Simulation summary

compound & space group & system & method & result \\
\hline
hexagonal Al$_{9}$Ni$_{2}$Ba & P6/mmm & - & PET-OMat-S (machine-learned potential) & mean atomic volume 18.1 A^3/atom \\
tetragonal InAgSe$_{2}$ & P4/nmm & (100) face, 7.8 Å thick & PBEsol & mean nearest-neighbour distance 2.607 Å; film thickness t from the outermost nuclear positions 6.530 Å; minimum distance between any two atoms 2.502 Å \\
scheelite-type WCaO$_{4}$ & - & (001) face, 8.6 Å thick & PBE & conduction band minimum below the vacuum level 3.64 eV \\
monoclinic RhIr$_{3}$ & C2/m & (010) face, 8.1 Å thick & r2SCAN & calculated electronic band gap 0.00 eV \\
tetragonal SnSrP & P4/nmm & - & LDA & electronic DOS in a window of about ±0.4 eV centered on the Fermi energy 0.276 states/eV per atom \\
orthorhombic GeSc$_{2}$Se$_{2}$Te$_{2}$ & Imm2 & (100) face, 8.5 Å thick & HSE06 & calculated electronic band gap 1.12 eV \\
trigonal TiS$_{2}$ & P$\bar{3}$m1 & two-dimensional (2D) nanosheet, 3 layers thick & PBE+D3(BJ) & cleaving energy 0.57 J m⁻² \\
cubic ordered Ta$_{0.75}$Nb$_{0.25}$C & Pm$\bar{3}$m & - & r2SCAN & calculated electronic band gap 0.00 eV \\
Ni3Ag3Al2 & Pmm2 & Cd substituting for Al (site 1 of 2), 25% Cd & r2SCAN & electronic DOS in a window of about ±0.4 eV centered on the Fermi energy 0.553 states/eV per atom \\
trigonal MoHfC & P3m1 & N dopant on a C site, substituted fraction x = 1/9 & PBE & electronic DOS in a window of about ±0.4 eV centered on the Fermi energy 0.553 states/eV per atom \\
Heusler AlFe$_{2}$Mn & Fm$\bar{3}$m & neutral Fe-on-Mn antisite defect, 32-atom supercell, referenced to the pure elements & PBE & E$_{f}$ 0.32 eV \\
rhombohedral ordered Hf$_{0.5}$Zr$_{0.5}$NCl & R3m & two-dimensional (2D) nanosheet, 1 ML & PBE+D3(BJ) & cleaving energy 0.29 J m⁻² \\